Computed values

1. InGa4NAs4 (space group Cm), neutral As-on-Ga antisite (site 4 of 4), 30-atom cell, from the pure elements: PBEsol (remark: doubtful) formation energy E_f 2.1 eV
2. cuprous nitride (Cu₃N) (space group Pm3̄m), Hf substituting for Cu, 1 in every 24 substituted: HSE06 calculated largest spacing between adjacent energy levels near the Fermi level 0.244 eV, calculated E_gap (HOMO-LUMO) 0.000 eV; vs experiment: undoped Cu3N (anti-ReO3, Pm-3m): optical gap = 1.92 eV (UV-vis absorption)
3. Hf₄Ni₄Bi₃Sb (space group Fmm2): HSEsol calculated bandgap energy 0.0 eV
4. HgZnS₂ (010) (space group Pmc2₁), t_film = 6.9 Å: r2SCAN EA 4.3 eV
5. Au₃Ag₂Sn₂ (001) (space group C2/m), t_film = 12.7 Å: PBEsol electron work function 4.7 eV
6. Zn₄Hg₄SeSTe₆ (space group Cm): HSE06 (remark: doubtful: it includes the strain energy of another functional's geometry) energy relative to the composition-weighted average of Zn₂Hg₂SeTe₃ and Zn₂Hg₂STe₃ in their P3m1 forms -0.224 meV/atom
7. ZnTiF6 (space group P-31c), neutral Zn vacancy, 48-atom cell, from the pure elements: PET-OMat-S (machine-learned potential) formation energy E_f 8.8 eV
8. V2W (space group P-3m1), (10-10) surface, 3.7 Å film: v2-sregTM electron work function 4.4 eV
9. Hf₄SiP (space group P4/mcc), vanadium substituting for Hf, 1 in every 16 substituted: v2-sregTM density of electronic states g(E) within roughly 0.4 eV on either side of the Fermi level 0.447 states/eV per atom
10. breyite (calcium metasilicate), S substituting for O (site 1 of 9), 1 in every 36 substituted: DD-RSH-CAM calculated largest spacing between adjacent energy levels near the Fermi level 7.646 eV, calculated E_gap (HOMO-LUMO) 7.646 eV
11. PtSSe, sheet: BLYP valence band maximum below the vacuum level 5.7 eV
12. La2RuFeSi4 (space group Amm2), neutral Ru-on-Fe antisite, 32-atom cell: PBEsol density of electronic states g(E) within roughly 0.4 eV on either side of the Fermi level 0.563 states/eV per atom
13. Ba₂AlSiP (space group P2₁/m): MACE-MPA-0 (machine-learned potential) (remark: without LO-TO splitting) highest optical phonon frequency at Γ 420 cm-1
14. Zn4SeTe2S (space group Cm): PET-OMat-S (machine-learned potential) bulk modulus B0 51 GPa
15. B20 nickel monosilicide (space group P2₁3): WC density of electronic states g(E) within roughly 0.4 eV on either side of the Fermi level 0.355 states/eV per atom
16. Sc₃IrGa₅ (101̄0) (space group P6̄2m), t_film = 22.8 Å: HSE06 electron work function 3.7 eV